DFT results

calcium platinum copper germanide Ca2Pt4CuGe3 [P-4m2]; HSE06 hybrid DFT; density of states within about 0.4 eV of the Fermi energy: 0.398 states/eV per atom
MgBa2SbO6 [Fm-3m], neutral O self-interstitial (O_i), 30-atom host supercell; r2SCAN meta-GGA; density of states within about 0.4 eV of the Fermi energy: 0.547 states/eV per atom
Ni4Hf3Ge2Si2 [Immm]; PET-OMat-S (machine-learned potential); isotropic shear modulus μ (Hill approximation): 88.73 GPa; Young's modulus E in the Hill approximation: 225.1 GPa; maximum zone-centre vibrational frequency of the computational cell: 395.7 1/cm; ν (Hill average): 0.269; longitudinal sound velocity vl (polycrystalline): 5.261 km/s; transverse sound velocity vt of the polycrystalline aggregate: 2.960 km/s
barium rhodium germanide BaRh6Ge4 [P-6m2], neutral interstitial B atom (B_i), 33-atom host supercell; r2SCAN meta-GGA; density of states within about 0.4 eV of the Fermi energy: 0.363 states/eV per atom